Simulation summary

| formula | space group | system | theory | energy of formation [eV per atom] |
|---|---|---|---|---|
| KNaCu2S2 | Cm | Cm order with 64% unlike pairs | PET-OMat-S (machine-learned potential) | -0.67 |
| K2InBiI6 | R3 | - | HSE | -1.03 |
| In4Ga2P3As3 | P3m1 | - | PET-OMAD-S (machine-learned potential) | -0.22 |
| Ca2CPNIBr | Pm | - | r²SCAN | -1.28 |